Simulation summary

Calculations on bond cleavage in Mo(NH)Cl* yielding Mo(NH)* and Cl* on the Mo/N-terminated (001) facet of β-phase Mo2N with r²SCAN+rVV10//rev-vdW-DF2 (remark: the same calculation in rev-vdW-DF2 missed its lab check; the top lies below the separated reactants or products) yield an activation energy from the adsorbed reactant of 0.94 eV.
Calculations on a surface O atom (bonded to 5 Al; 2.2 Å below the adsorbate-free surface's top heavy atom; one of 3 alike) beside intact adsorbed hexafluorobutadiene on clean (0001) face of Al2O3 in the alpha phase (coverage 0.73 per nm²) with r²SCAN on r²SCAN+rVV10 geometries yield a Q_Bader of O (ground state) of -1.69 e, a q_Bader(O) with the core hole (hole charge included) of -0.99 e and a spread of initial-state O 1s binding-energy shifts over like sites (maximum minus minimum) of 0.38 eV.